At the rev-vdW-DF2 level, rhombohedral C (R-3m) ((0001) biaxial strain, ε = +1%) (remark: without LO-TO splitting) shows a highest optical phonon frequency at Γ of 1520 cm-1. In the lab, unstrained C (diamond, Fd-3m) shows a highest zone-centre phonon of 1332.3 cm⁻¹ (Raman).

According to DFT-PBEsol, monoclinic SnGe3O8 (P2) (ε_[001] = +2%, uniaxial) (remark: without LO-TO splitting) has a highest optical phonon frequency at Γ of 761 cm-1.